DFT results

Formula & Case & Theory & Remark & Result \\
\hline
clean RuAl(110) with adsorbed NH2 & non-dissociative adsorption, θ = 1.00 nm⁻² & RPBE & - & shortest bond from adsorbate N to surface Ru 2.12 angstrom \\
N2H4 adsorbed on a (0001) ruthenium surface already carrying 2.5 acetylacetonate groups per square nanometer & 1.59 nm² cell, acac: acetylacetonate & rev-vdW-DF2 & - & shortest N–Ru bond length between adsorbate and surface 2.13 angstrom; longest N-H bond length in the adsorbate 1.04 angstrom; d_N–N of the adsorbed species 1.46 angstrom \\
atomic N/RuO2(110), clean surface & surface concentration 0.85E14 cm-2 & rev-vdW-DF2 & at best metastable, as a reacted form is lower in r2SCAN+rVV10 & shortest bond from adsorbate N to surface Ru 1.62 angstrom \\